Formula  System  Theory  Remark  Result
amorphous indium-zinc oxide (1:2 In:Zn)  O atom (neighbours Zn at 1.95 Å (which has 4 O), Zn at 1.98 Å (4 O), In at 2.09 Å (5 O), In at 2.21 Å (5 O)), melt-quench model no. 3, without defects  HSE06 ΔSCF on r2SCAN geometries  not checked against measurements; a learned potential made the glass  O 1s binding energy relative to the average for oxygen in the defect-free film 0.09 eV
SiO2 on Si0.75Ge0.25(110) biaxially strained to the Si lattice constant  O atom (bonded to 2 Si at 1.62 to 1.66 Å with an angle of 142°; 3.3 Å from the defect's centre; 0.9 Å into the amorphous SiO2 from the interface) at a Si dangling bond (backed by three Si, a centre of the Pb family) (charge 0; spin moment 1 μB; 0.8 Å into the Si0.75Ge0.25 from the interface) in a stack  HSE06 ΔSCF  atoms' shifts narrowly missed their lab check; one small model of the interface; the mean of any spin-split line  oxygen 1s binding energy minus its average over the interior of the amorphous SiO2 lacking the defect -0.90 eV
bare Cu2O(111) surface  O atom (in C2F3O2; bonded to C; accepting an H bond from O) of reacted CF3COOH (split into C2F3O2 (on Cu) and H (on O)), adsorbate coverage of 0.81 per nm²  r2SCAN ΔSCF on r2SCAN+rVV10 geometries  not checked against measurements; another termination may be more stable; the surface is metastable, as it has a lower form; includes a rearrangement of the slab; other products may be lower; less sure, as electrons probably drifted into a level that the hole pulls down  O 1s XPS chemical shift referenced to the O atom bonded to C in the free CF3COOH molecule -2.42 eV; final-state effect on the O 1s core-electron binding energy shift from O bonded to C in gaseous CF3COOH -2.14 eV
amorphous ZrO2 on amorphous Al2O3  O atom (bonded to 3 Al at 1.73 to 1.83 Å; 4.3 Å from the defect's centre; 3.1 Å into the amorphous Al2O3 from the interface) at an O vacancy (charge 0; 0.5 Å into the amorphous Al2O3 from the interface) in a stack  HSE06 ΔSCF  atoms' shifts narrowly missed their lab check; one small model of the interface  change in the same atom's O 1s binding energy on introducing the defect 0.01 eV
bare monoclinic-phase HfO2 (-111) substrate  O atom (bonded to C and Si) of intact adsorbed Si(OEt)4, adsorbate coverage of 0.76 per nm²  PBEsol ΔSCF on r2SCAN+rVV10 geometries  not checked against measurements  O 1s core-level shift relative to O bonded to C and Si in gas-phase TEOS -0.21 eV
amorphous mixed oxide of indium, gallium and zinc in the atomic proportions 4:1:1  O atom (of a hydroxyl; neighbours Ga at 2.21 Å (which has 5 O), In at 2.22 Å (5 O), In at 2.32 Å (5 O); H at 0.979 Å; 0.98 Å from the defect) at an O vacancy holding two H (charge +2; as one H on metal and a hydroxyl; the missing O was bonded to 3 In; nearest metals In at 2.1 Å, In at 2.1 Å, In at 2.2 Å, In at 3.0 Å and In at 3.5 Å)  r2SCAN ΔSCF  a learned potential made the glass; the structure isn't a minimum in HSE06; without the cell's charged background, about 0.2 eV higher per unit of positive charge  O 1s binding energy relative to the average for oxygen in the defect-free film 2.02 eV
orthorhombic Hf0.5Zr0.5O2(100) film on an amorphous SiO2 substrate  O atom (bonded to 1 Si at 1.61 Å, 1 Zr at 2.17 Å and 1 Hf at 2.49 Å; 2.9 Å from the defect's centre; 0.2 Å into the amorphous SiO2 from the interface) at an O vacancy with added Cl (charge 0; spin moment 1 μB; 0.6 Å into the orthorhombic Hf0.5Zr0.5O2 from the interface) in a stack  PBEsol ΔSCF on HSE06 geometries  atoms' shifts narrowly missed their lab check; one small model of the interface; the alloy is an ordered stand-in; the mean of any spin-split line  change in the same atom's O 1s binding energy on introducing the defect -0.24 eV
anatase (TiO2)  defect pair of a Mg-for-Ti substitution and an Y-for-Ti substitution, charge -1, atom: O with 1 O at 1.49 Å, 1 Mg at 1.98 Å, 1 Ti at 2.02 Å and 1 Y at 2.25 Å, 2.0 Å from the defect  HSE06 ΔSCF on r2SCAN geometries  such values missed their lab check  ΔEB(O 1s) relative to the perfect crystal 2.47 eV
amorphous mixed oxide of indium, gallium and zinc in the atomic proportions 2:1:3  O atom (neighbours Ga at 1.83 Å (which has 4 O), Zn at 1.91 Å (4 O), In at 2.08 Å (5 O)), melt-quench model no. 3, without defects  HSE06 ΔSCF on r2SCAN geometries  not checked against measurements; a learned potential made the glass  O 1s binding energy relative to the average for oxygen in the defect-free film -0.01 eV
HfO2 film on the Si(001) substrate  O atom (bonded to 3 Hf at 2.00 to 2.17 Å; 3.5 Å from the defect's centre; 2.9 Å into the amorphous HfO2 from the interface) at an O vacancy with added H (charge +3; 0.5 Å into the amorphous HfO2 from the interface) in a stack  r2SCAN ΔSCF on HSE06 geometries  atoms' shifts narrowly missed their lab check; one small model of the interface; includes a wider rearrangement of the stack; atoms move off their sites; the passivant doesn't stay bonded at the defect  oxygen 1s binding energy minus its average over the interior of the amorphous HfO2 lacking the defect 0.39 eV
amorphous HfO2 on amorphous Al2O3  O atom (bonded to 3 Al at 1.77 to 1.83 Å; 2.4 Å from the defect's centre; 3.8 Å into the amorphous Al2O3 from the interface) at an O vacancy (charge +2; 3.1 Å into the amorphous Al2O3 from the interface) in a stack  HSE06 ΔSCF  atoms' shifts narrowly missed their lab check; one small model of the interface; atoms move off their sites; the defect has rebonded away from its first site  oxygen 1s binding energy minus its average over the interior of the amorphous Al2O3 lacking the defect 1.31 eV
amorphous gallium-zinc oxide (5:1 Ga:Zn)  O atom (of a hydroxyl; neighbours Ga at 1.90 Å (which has 4 O), Zn at 1.97 Å (4 O); H at 1.032 Å; 1.03 Å from the defect) at interstitial H (charge +1; as a hydroxyl; nearest metals Ga at 2.3 Å, Zn at 2.3 Å, Ga at 2.7 Å, Ga at 3.0 Å and Ga at 3.6 Å)  r2SCAN ΔSCF  a learned potential made the glass; without the cell's charged background, about 0.2 eV higher per unit of positive charge  O 1s binding energy relative to the average for oxygen in the defect-free film 0.62 eV